Computed values

Formula & System & Method & Remark & net per-cycle Ru growth at 100 °C [atoms/nm²] \\
\hline
thermal ALD of Ru on Ru(0001) using Ru(chd)(CO)$_{3}$ and O$_{3}$ & doses: 10 Pa for 2 s then 100 Pa for 10 s, with 5 s purges, chd: 1,3-cyclohexadiene & a mean-field microkinetic model on RPBE//rev-vdW-DF2 (worse than guessing on published processes) & this model missed its lab check; the model has no sink for the precursor's carbon, so any that stays limits growth; no growth of Ru, with solid RuO2 favoured; that may be false, as this functional puts deposition too far uphill & 0.00 \\